Computed values

| Crystal | Space group | Functional | Result |
|---|---|---|---|
| BeAlH5 | C2/c | DFT (r2SCAN) | volume per atom 9 Å³ per atom |
| monoclinic BiSnBS4 | P21, monoclinic | r2SCAN+rVV10 | stiffness coefficient c11 37.6 GPa; stiffness coefficient c12 3.7 GPa; stiffness coefficient c13 12.8 GPa; stiffness coefficient c22 105 GPa; stiffness coefficient c23 3.4 GPa; stiffness coefficient c33 41.8 GPa |